Computed values

crystal  space group  method  average partial charge on rhodium by Bader partitioning [e]  average partial charge on platinum by Bader partitioning [e]
tetragonal Rh3Pt5  P4/mmm, no. 123  r2SCAN  0.23  -0.14